Simulation summary

Formula; Symmetry; Method; Computed Eg [eV]
PbGeSi4N8; I-4; DFT (LDA); 1.9